Simulation summary

1. Mg4CuTl5 (P4/m): PBEsol, quasi-harmonic to first order mean linear thermal expansion at 300 K by PBEsol 28.1 10⁻⁶/K, mean Grüneisen parameter at 300 K by PBEsol 1.92, thermal pressure coefficient at 300 K by PBEsol 3.37 MPa/K
2. Li3BiBr3Cl3 (P31m): r2SCAN meta-GGA magnetic moment 0.00 μB/atom
3. Fr3BiBr6 (P42/m): HSE06 hybrid DFT theoretical least direct gap 4.32 eV
4. BeTeO4 (C2221): r2SCAN meta-GGA magnetic moment 0.00 μB/atom
5. Na3TiPt2 (P4/mmm): r2SCAN meta-GGA volume 22.4 Å³/atom
6. LiTlI (P4/nmm): r2SCAN meta-GGA volume 29.8 Å³/atom
7. BaBeSb2 (P4/nmm): r2SCAN+rVV10 theoretical band gap 0.00 eV
8. LiCdGaF6 (P-31c): DFT (PBE) volume 12.4 Å³/atom
9. Zr4P4S (I4/m): r2SCAN meta-GGA volume 20.0 Å³/atom
10. Li3Sr3H7F2 (P4/mmm): r2SCAN meta-GGA density 3.31 g/cm³, energy above competing phases 19 meV/atom, cohesive energy 3.18 eV/atom
11. chalcopyrite LiInTe2 (I-42d): DD-RSH-CAM with spin-orbit coupling theoretical band gap 2.48 eV [observed: band gap = 1.5 eV (tetragonal, direct)]
12. ZrCuSb (P63/mmc): r2SCAN meta-GGA magnetic moment 0.00 μB/atom
13. Cs4HgTeF4 (P3m1): rev-vdW-DF2 density 5.27 g/cm³, energy above competing phases 45 meV/atom
14. Si2As2O7 (P321): r2SCAN+rVV10 formation energy -2.18 eV/atom
15. Zr2Rh (I4/mcm): DFT (PBEsol) resistivity at 300 K 122.4 μΩ cm
16. Na2PbTeO6 (R-3): r2SCAN meta-GGA magnetic moment 0.00 μB/atom